Calculated properties

When the gas-phase reaction Y(SMe)3 → Y(SMe)2 + SMe is calculated with a collision-limit estimate on ωB97M-V//PBE0-D3(BJ) (remark: not checked against measurements), the log10 of an upper bound on the high-pressure rate constant in s⁻¹ at 200 °C is -22.4, the log10 of an upper bound on the high-pressure rate constant in s⁻¹ at 300 °C is -15.1 and the log10 of an upper bound on the high-pressure rate constant in s⁻¹ at 400 °C is -9.9.

We ran a collision-limit estimate on r²SCAN-D4//PBE0-D3(BJ) on the gas-phase reaction GaH2(SiMe3) → GaH2 + SiMe3 (remark: not checked against measurements) and found that its log10 of an upper bound on the high-pressure rate constant in s⁻¹ at 200 °C is -12.0, its log10 of an upper bound on the high-pressure rate constant in s⁻¹ at 300 °C is -6.9 and its log10 of an upper bound on the high-pressure rate constant in s⁻¹ at 400 °C is -3.3.

We ran a collision-limit estimate on ωB97M(2)//PBE0-D3(BJ) on the gas-phase reaction NbF4Cl → NbF4 + Cl (remark: not checked against measurements) and found that its log10 of an upper bound on the high-pressure rate constant in s⁻¹ at 200 °C is -22.0, its log10 of an upper bound on the high-pressure rate constant in s⁻¹ at 300 °C is -15.1 and its log10 of an upper bound on the high-pressure rate constant in s⁻¹ at 400 °C is -10.3.

When the gas-phase reaction MnCl3 → MnCl2 + Cl is calculated with a collision-limit estimate on r²SCAN-D4//PBE0-D3(BJ) (remark: not checked against measurements), the log10 of an upper bound on the high-pressure rate constant in s⁻¹ at 200 °C is -8.8, the log10 of an upper bound on the high-pressure rate constant in s⁻¹ at 300 °C is -4.6 and the log10 of an upper bound on the high-pressure rate constant in s⁻¹ at 400 °C is -1.6.